Y$_{2}$Rh$_{3}$Sn$_{5}$ (space group Cmc2$_{1}$), tin-site cadmium (site 2 of 5), 5% Cd doping by MS-PBEl -> average DOS within approximately ±0.4 eV of the Fermi level 0.444 states/eV per atom
ScAl$_{2}$ (space group P6$_{3}$/mmc) by DFT-HSE06 -> average DOS within approximately ±0.4 eV of the Fermi level 0.460 states/eV per atom
CuRu$_{2}$PtZn (space group C2/c) by DFT-HSE06 -> average DOS within approximately ±0.4 eV of the Fermi level 0.665 states/eV per atom, E$_{mix}$ (ref. Cu$_{3}$PtZn and Ru$_{3}$PtZn, both C2/c) 135.6 meV/atom
Zr$_{3}$NbC$_{4}$ (space group Cmmm), neutral missing carbon atom (next to 1 Nb and 5 Zr), 32 atoms per supercell by DFT-PBEsol -> average DOS within approximately ±0.4 eV of the Fermi level 0.249 states/eV per atom
AuCu4Zn4 (space group I4/mmm) by DFT-r2SCAN -> average DOS within approximately ±0.4 eV of the Fermi level 0.275 states/eV per atom
La$_{3}$ScNi$_{8}$ (space group Cm) by DFT-r2SCAN -> average DOS within approximately ±0.4 eV of the Fermi level 0.631 states/eV per atom
Co$_{8}$Al$_{7}$W (space group I4/mmm), dopants close together by DFT-r2SCAN -> average DOS within approximately ±0.4 eV of the Fermi level 0.409 states/eV per atom, spin polarisation in the vicinity of the Fermi level 46.00 %, total spin magnetic moment of the cell 8.004 Bohr magnetons, maximum local spin moment 0.748 Bohr magnetons, pair interaction energy (negative = attractive) -0.284 eV
V7Al (space group R-3m) by DFT-HSE06 -> average DOS within approximately ±0.4 eV of the Fermi level 0.853 states/eV per atom
ZrRhPdNi (space group Pmmm) by DFT-r2SCAN -> average DOS within approximately ±0.4 eV of the Fermi level 0.591 states/eV per atom, spin polarisation in the vicinity of the Fermi level -38.04 %, maximum local spin moment 0.413 Bohr magnetons
Y$_{4}$IrTe$_{3}$ (space group Cmmm), yttrium-site scandium (next to 2 Ir and 4 Te), 1 out of 16 by GAM -> average DOS within approximately ±0.4 eV of the Fermi level 0.594 states/eV per atom
CaLa$_{2}$Si$_{2}$ (space group P4/mbm), neutral boron at an interstitial site, 30 atoms per supercell by DFT-r2SCAN -> average DOS within approximately ±0.4 eV of the Fermi level 0.424 states/eV per atom
CuPd6AuSn4 (space group P-3m1) by DFT-r2SCAN -> average DOS within approximately ±0.4 eV of the Fermi level 0.323 states/eV per atom
rock-salt NbC (space group Fm-3m), Mg substituting for Nb, 1 in 16 by r2SCAN+SOC -> average DOS within approximately ±0.4 eV of the Fermi level 0.348 states/eV per atom
TiNbMo$_{2}$ (space group P4/mmm) by DFT (LDA) -> average DOS within approximately ±0.4 eV of the Fermi level 1.172 states/eV per atom
ZrRu$_{2}$Si$_{2}$ (space group I4/mmm) by r2SCAN+D3(BJ)-ATM -> average DOS within approximately ±0.4 eV of the Fermi level 0.395 states/eV per atom
Sn3Ge3Si (space group P1), neutral Ge-on-Sn antisite (site 1 of 6), 42-atom cell by DFT-PBEsol (remark: doubtful) -> average DOS within approximately ±0.4 eV of the Fermi level 0.114 states/eV per atom
Nb$_{4}$GeC$_{2}$Sb (space group P-6m2), germanium-site gallium, 1 out of 4 by r2SCAN+rVV10 -> average DOS within approximately ±0.4 eV of the Fermi level 0.441 states/eV per atom
Ca$_{2}$RhPt$_{3}$Si$_{4}$ (space group P-4m2) by DFT-HSE06 -> average DOS within approximately ±0.4 eV of the Fermi level 0.307 states/eV per atom
WZnAl$_{2}$ (space group I4/mmm), aluminum-site gallium, 1 out of 18 by DFT-HSE06 -> average DOS within approximately ±0.4 eV of the Fermi level 0.054 states/eV per atom
Fe$_{2}$PtPdSi$_{2}$ (space group P4mm) by HSEsol -> average DOS within approximately ±0.4 eV of the Fermi level 0.319 states/eV per atom, spin polarisation in the vicinity of the Fermi level -27.34 %, maximum local spin moment 2.523 Bohr magnetons
Ag4BiSb (space group F-43m), neutral N interstitial, 24-atom cell by r2SCAN+SOC -> average DOS within approximately ±0.4 eV of the Fermi level 0.339 states/eV per atom
AuCuIn (space group I4mm), copper-site zinc, 1 out of 9 by DFT-r2SCAN -> average DOS within approximately ±0.4 eV of the Fermi level 0.292 states/eV per atom
Ta$_{2}$NbRu$_{4}$Co$_{5}$ (space group Pm), neutral missing ruthenium atom (next to 6 Co, 1 Nb, 2 Ru and 3 Ta), 24 atoms per supercell by rVV10 -> average DOS within approximately ±0.4 eV of the Fermi level 1.154 states/eV per atom
ordered Sn$_{1.5}$Si$_{5.5}$C (space group P3m1), tin-site germanium (site 1 of 3), 1 out of 9 by r2SCAN+SOC -> average DOS within approximately ±0.4 eV of the Fermi level 0.087 states/eV per atom
CrFeCo2 (space group P4/mmm) by OFR2 (remark: doubtful) -> average DOS within approximately ±0.4 eV of the Fermi level 0.840 states/eV per atom, spin polarisation in the vicinity of the Fermi level -71.15 %, maximum local spin moment 2.711 Bohr magnetons
Zr$_{3}$Te (space group P4/mmm) by DFT-r2SCAN -> average DOS within approximately ±0.4 eV of the Fermi level 0.833 states/eV per atom
Ti$_{2}$Co (space group Fd-3m), titanium-site niobium (6-fold site), 1 out of 16 by DFT-r2SCAN -> average DOS within approximately ±0.4 eV of the Fermi level 1.071 states/eV per atom
Sr2Cu4AsSb3 (space group P-4m2), neutral As-on-Sb antisite (4-fold site), 30-atom cell by HSEsol -> average DOS within approximately ±0.4 eV of the Fermi level 0.263 states/eV per atom
PdPt$_{2}$Al (space group P4/mmm) by DFT-PBEsol -> average DOS within approximately ±0.4 eV of the Fermi level 0.670 states/eV per atom, G$_{H}$ 88.49 GPa, VRH-averaged elastic modulus E 235.7 GPa, E$_{mix}$ (ref. Pt$_{3}$Al and Pd$_{3}$Al, both Pm-3m) -3.545 meV/atom, ν (Hill average) 0.332, v$_{L}$ (polycrystal) 4.825 km s⁻¹
HfNbN$_{2}$ (space group Pbcm), neutral hafnium antisite on the niobium site, 32 atoms per supercell by DFT-HSE06 -> average DOS within approximately ±0.4 eV of the Fermi level 0.232 states/eV per atom
Ru$_{2}$NiCu (space group P2/m), neutral nickel antisite on the copper site, 32 atoms per supercell by DFT-r2SCAN -> average DOS within approximately ±0.4 eV of the Fermi level 1.218 states/eV per atom
D019 WIr$_{3}$ (space group P6$_{3}$/mmc) by vdW-DF3-opt1 -> average DOS within approximately ±0.4 eV of the Fermi level 0.580 states/eV per atom